DFT results

Q: What does r2SCAN+U give for K2MnBr2F2 (#139)?
A: The nearest neighbours (Mn–F) is 2.20 Å, the nearest neighbours (Mn–Br) is 2.65 Å and the nearest neighbours (K–F) is 2.93 Å.

Q: What does r2SCAN give for MgTaRuRh (#216)?
A: The nearest neighbours (Mg–Rh) is 2.69 Å and the nearest neighbours (Ta–Ru) is 2.69 Å.

Task: estimate the r2SCAN result for MoPd2Ag (#123).
Answer: nearest neighbours (Mo–Pd) 2.73 Å and nearest neighbours (Ag–Ag) 2.78 Å

Q: What does r2SCAN give for Sr6PdAu2N (#14)?
A: The nearest neighbours (Sr–N) is 2.60 Å, the nearest neighbours (Sr–Pd) is 3.02 Å and the nearest neighbours (Sr–Au) is 3.17 Å.

Task: estimate the r2SCAN+U result for Sr2Cu(BO3)2 (#12).
Answer: nearest neighbours (B–O) 1.35 Å, nearest neighbours (Cu–O) 1.95 Å and nearest neighbours (Sr–O) 2.52 Å

Q: What does r2SCAN give for Sc6PdGa2 (#71)?
A: The nearest neighbours (Ga–Ga) is 2.42 Å, the nearest neighbours (Sc–Ga) is 2.67 Å and the nearest neighbours (Sc–Pd) is 2.86 Å.

Q: What does r2SCAN+U give for KCu2Mg2V3O12 (#15)?
A: The nearest neighbours (V–O) is 1.67 Å, the nearest neighbours (Cu–O) is 1.92 Å, the nearest neighbours (Mg–O) is 2.03 Å and the nearest neighbours (K–O) is 2.63 Å.

Task: estimate the r2SCAN+rVV10 result for Cs3Sc2US6 (#12).
Answer: nearest neighbours (Sc–S) 2.64 Å, nearest neighbours (U–S) 2.79 Å and nearest neighbours (Cs–S) 3.37 Å

Task: estimate the r2SCAN result for Y2CuGa2 (P4/mbm).
Answer: nearest neighbours (Ga–Ga) 2.63 Å, nearest neighbours (Cu–Ga) 2.65 Å and nearest neighbours (Y–Ga) 2.92 Å

Task: estimate the r2SCAN result for La2FeB10 (#55).
Answer: nearest neighbours (B–B) 1.71 Å, nearest neighbours (Fe–B) 2.13 Å and nearest neighbours (La–B) 2.92 Å

Task: estimate the r2SCAN result for SrAlRuO6 (P312).
Answer: nearest neighbours (Al–O) 1.88 Å, nearest neighbours (Ru–O) 1.88 Å and nearest neighbours (Sr–O) 2.54 Å

Q: What does r2SCAN+rVV10 give for AsPSe4 (#15)?
A: The nearest neighbours (P–Se) is 2.19 Å and the nearest neighbours (As–Se) is 2.47 Å.